Simulation summary

| Formula | System | Functional | Remark | log10 of the hop rate (s⁻¹) for the lowest-barrier H jump between metal atoms, charge state -1, 100 °C | log10 of the hop rate (s⁻¹) for the lowest-barrier H jump between metal atoms, charge state -1, 250 °C | log10 of the hop rate (s⁻¹) for the lowest-barrier H jump between metal atoms, charge state -1, 400 °C |
|---|---|---|---|---|---|---|
| H_i defect in amorphous In-Ga-Zn oxide, cation ratio In:Ga:Zn = 1:1:2 | site-averaged | HISS + transition-state theory with r2SCAN prefactors | a learned potential made the glass; not checked against measurements; in r2SCAN it would probably ionise first at some sites | 1.5 | 4.9 | 6.7 |